Calculated properties

Hf₂SiAsTe₂ (space group P4̄m2) by DFT (r2SCAN) -> density of states within about 0.4 eV of the Fermi level 0.223 states/eV per atom
Ag4Pb2S2Te3Se (space group P1) by DFT (r2SCAN) -> density of states within about 0.4 eV of the Fermi level 0.464 states/eV per atom, shear modulus (Hill average) 9.17 GPa, Young's modulus (Hill average) 25.67 GPa, Poisson's ratio (Hill average) 0.400, longitudinal speed of sound in a polycrystal 2.965 km/s, transverse speed of sound in a polycrystal 1.212 km/s
TiV₂SiC₄ (space group Pmm2) by r2SCAN-L -> density of states within about 0.4 eV of the Fermi level 0.480 states/eV per atom, energy of mixing from TiSi3C4 and TiV3C4 in the Pmm2 structure 76.86 meV/atom
LaAu₂ZnGa (space group F222) by mBEEF -> density of states within about 0.4 eV of the Fermi level 0.569 states/eV per atom
TaNb₂Si₃C₆ (space group P3m1) by PBEsol+SOC -> density of states within about 0.4 eV of the Fermi level 0.323 states/eV per atom
TiPd₄ (space group I4/m) by DFT (LDA) -> density of states within about 0.4 eV of the Fermi level 0.904 states/eV per atom
Ba₂Pt₃ (space group P3̄m1) by hybrid DFT (HSE06) -> density of states within about 0.4 eV of the Fermi level 0.540 states/eV per atom, shear modulus (Hill average) 15.52 GPa, Young's modulus (Hill average) 40.18 GPa, elastic constant C11 132.8 GPa, elastic constant C12 39.61 GPa, elastic constant C13 2.92 GPa
W₄GeSi₇ (space group Pmm2) by DFT (LDA) -> density of states within about 0.4 eV of the Fermi level 0.139 states/eV per atom
A15 Mo3Ge (space group Pm-3n) by DFT-PBEsol (remark: doubtful: two programs disagree under PBEsol) -> density of states within about 0.4 eV of the Fermi level 0.504 states/eV per atom
Mn (manganese) (space group Pm3̄n) by LAK -> density of states within about 0.4 eV of the Fermi level 1.508 states/eV per atom
PdPtNi₂GeSi (space group P4mm) by optPBE-vdW -> density of states within about 0.4 eV of the Fermi level 0.245 states/eV per atom, energy of mixing from Pt2Ni2GeSi and Pd2Ni2GeSi in the P4mm structure -9.931 meV/atom
Ta₂VN₃ (space group Ima2) by OFR2 -> density of states within about 0.4 eV of the Fermi level 0.245 states/eV per atom
WVC₂ (space group P31m), same cell size and shape as WTiC₂ by DFT (r2SCAN) -> density of states within about 0.4 eV of the Fermi level 0.361 states/eV per atom
Ni4InSn7 (space group P-43m) by DFT-PBEsol (remark: doubtful) -> density of states within about 0.4 eV of the Fermi level 0.410 states/eV per atom, energy of mixing from NiSn2 and NiIn2 in the Fm-3m structure -11.83 meV/atom
LaLuH₄ (space group P4/mmm), periodic 1/1 multilayer by LAK -> density of states within about 0.4 eV of the Fermi level 0.244 states/eV per atom
Sr₇CaAs₄ (space group R3m) by DFT-PBEsol -> density of states within about 0.4 eV of the Fermi level 0.576 states/eV per atom, shear modulus (Hill average) 8.11 GPa, Young's modulus (Hill average) 20.85 GPa, elastic constant C11 42.84 GPa, elastic constant C12 13.78 GPa, elastic constant C13 5.95 GPa
half-Heusler MgCuSn by DFT-PBEsol -> density of states within about 0.4 eV of the Fermi level 0.355 states/eV per atom
YNi₂SiP (space group Fmm2) by hybrid DFT (HSE06) -> density of states within about 0.4 eV of the Fermi level 0.312 states/eV per atom
Sc₃Co₂Pd (space group P4/mmm) by DFT-PBEsol -> density of states within about 0.4 eV of the Fermi level 0.608 states/eV per atom, spin polarisation near the Fermi level 6.25 %, largest spin moment on one atom 0.354 μB
Sr₂Au₄ZnAgAl₄ (space group C2/m) by WC -> density of states within about 0.4 eV of the Fermi level 0.348 states/eV per atom
TaNiPtZn (space group F222) by DFT (r2SCAN) -> density of states within about 0.4 eV of the Fermi level 0.683 states/eV per atom, highest zone-centre vibration of the computed cell 227.6 cm⁻¹
Mn₂Pt₃Cu (space group P4/mmm) by DFT (LDA) -> density of states within about 0.4 eV of the Fermi level 0.733 states/eV per atom, largest spin moment on one atom 3.167 μB
V2Al3 (space group P-1) by DFT-PBEsol -> density of states within about 0.4 eV of the Fermi level 0.493 states/eV per atom
Co3NiSi8 (space group Pm-3m) by WC -> density of states within about 0.4 eV of the Fermi level 0.297 states/eV per atom